Simulation summary

* reaction Rh(hfac)(CO)2* → Rh(hfac)(CO)* + CO* on Rh(111) precovered with 4.5 C2H5 per nm², 1.57 nm² cell, hfac: hexafluoroacetylacetonate: r2SCAN+rVV10//rev-vdW-DF2 (remark: the same calculation in rev-vdW-DF2 missed its lab check on clean surfaces' barriers; the slab's lower magnetic state isn't used) E$_{TS}$ − E$_{IS}$, with the adsorbed reactant as initial state 0.06 eV, apparent activation barrier, referenced to the gas-phase reactant -2.89 eV, transition-state destabilisation relative to the clean surface, both energies referenced to the gas (positive = less stable) 0.93 eV
* elementary step AlH(CH$_3$)$_2$* ⟶ AlH(CH$_3$)* + CH$_3$* on Al$_3$Ta(110) (Al termination) precovered with 8.6 CH$_3$/nm², 1.4 nm² cell: r2SCAN+rVV10//rev-vdW-DF2 (remark: the same calculation in rev-vdW-DF2 missed its lab check on clean surfaces' barriers; an adsorbed state may be short-lived; the layer has a lower arrangement that the search missed; the surface itself rearranges; the layer rearranges into a higher form than its reference, and a lower one may exist; only an estimate, as no saddle converged; a reactant or product has no intact minimum) E$_{TS}$ − E$_{IS}$, with the adsorbed reactant as initial state 0.44 eV
* the reaction Ni(CH2CHCH2)(Cp)* → Ni(CH2CHCH)(Cp)* + H* on Ni-terminated δ-Ni2Si(100) (axes b < a < c) precovered with 1.9 CH2CHCH2 per nm², 1.05 nm² cell: RPBE//rev-vdW-DF2 (remark: the layer rearranges into a higher form than its reference, and a lower one may exist; an adsorbate's ring lies on the surface, and has nearly left its metal; the reactant is unbound in this method, so this means little) E$_{TS}$ − E$_{IS}$, with the adsorbed reactant as initial state 0.63 eV
* Si$_2$H$_6$* → 2 SiH$_3$* over Co–Si-terminated CoSi(100) bearing 4.3 PF$_3$ per nm², 1.17 nm² cell: optB88-vdW//rev-vdW-DF2 (remark: the same calculation in rev-vdW-DF2 missed its lab check on clean surfaces' barriers; the barrier may be too high, as the path starts above the reactants' lowest state; a lower path, on which other bonds change too, may exist) E$_{TS}$ − E$_{IS}$, with the adsorbed reactant as initial state 2.05 eV, reverse activation barrier from the separately adsorbed products 2.52 eV, apparent activation barrier, referenced to the gas-phase reactant 0.88 eV, transition-state destabilisation relative to the clean surface, both energies referenced to the gas (positive = less stable) 2.44 eV
* Ir(CH$_2$CHCH$_2$)$_3$* dissociation into Ir(CH$_2$CHCH$_2$)$_2$* and CH$_2$CHCH$_2$* on O-precovered Ir(211) (7.7 O/nm²), 1.82 nm² cell: rev-vdW-DF2 (remark: this method missed its lab check on clean surfaces' barriers) E$_{TS}$ − E$_{IS}$, with the adsorbed reactant as initial state 0.79 eV, apparent activation barrier, referenced to the gas-phase reactant -1.36 eV
* surface reaction CH$_2$OH_ads → CHOH_ads + H_ads on tetragonal MoSi$_2$(110) terminated by both Mo and Si atoms: r2SCAN+rVV10//rev-vdW-DF2 (remark: the same calculation in rev-vdW-DF2 missed its lab check) E$_{TS}$ − E$_{IS}$, with the adsorbed reactant as initial state 0.80 eV
* the reaction SiHCl3* → SiCl3* + H* on Si-terminated TaSi2(10-12) precovered with 7.9 Si per nm², 1.53 nm² cell: rev-vdW-DF2 (remark: this method missed its lab check on clean surfaces' barriers) E$_{TS}$ − E$_{IS}$, with the adsorbed reactant as initial state 0.62 eV, reverse activation barrier from the separately adsorbed products 0.78 eV, apparent activation barrier, referenced to the gas-phase reactant 0.13 eV
* the reaction CH3C(O)CHCCH2* → CH3CCHCCH2* + O* on Al/Cu-terminated η2-CuAl(001) (axes b < c < a): optB88-vdW//rev-vdW-DF2 (remark: the same calculation in rev-vdW-DF2 missed its lab check; the surface itself rearranges) E$_{TS}$ − E$_{IS}$, with the adsorbed reactant as initial state 0.78 eV, apparent activation barrier, referenced to the gas-phase reactant -2.67 eV
* splitting of surface-bound NiCl$_2$ into surface-bound NiCl and one chlorine adatom on the nickel/silicon-terminated (010) face of NiSi (b the shortest axis, c the longest): RPBE//rev-vdW-DF2 (remark: the saddle has no imaginary mode on a rigid slab; it probably has a faster way to split) E$_{TS}$ − E$_{IS}$, with the adsorbed reactant as initial state 0.02 eV, apparent activation barrier, referenced to the gas-phase reactant -2.66 eV
* cyclo[CH(SiI$_3$)CHCHCHCH]* + * → cyclo[CH(SiI$_2$)CHCHCHCH]* + I* on Si/Ti-terminated TiSi$_2$(131) in the C54 structure, Miller indices referred to axes with a < b < c: RPBE//rev-vdW-DF2 (remark: close to its periodic image, so may depend on the cell's size; it probably has a faster way to split) E$_{TS}$ − E$_{IS}$, with the adsorbed reactant as initial state 0.18 eV, apparent activation barrier, referenced to the gas-phase reactant -0.31 eV
* hydrogen transfer to the surface (SiH$_3$Cl* → SiH$_2$Cl* + H*) on Si-terminated NiSi$_2$(111) with an initial Si adatom density of 15.6 nm⁻², 1.15 nm² cell: r2SCAN+rVV10//rev-vdW-DF2 (remark: the same calculation in rev-vdW-DF2 missed its lab check on clean surfaces' barriers) E$_{TS}$ − E$_{IS}$, with the adsorbed reactant as initial state 0.82 eV, apparent activation barrier, referenced to the gas-phase reactant 0.55 eV, transition-state destabilisation relative to the clean surface, both energies referenced to the gas (positive = less stable) 0.29 eV
* the reaction MoO2Cl2* → MoOCl2* + O* on Si-terminated Mo3Si(110) precovered with 8.9 Si per nm², 1.35 nm² cell: optB88-vdW//rev-vdW-DF2 (remark: the same calculation in rev-vdW-DF2 missed its lab check on clean surfaces' barriers; an adsorbed state may be short-lived) E$_{TS}$ − E$_{IS}$, with the adsorbed reactant as initial state 0.41 eV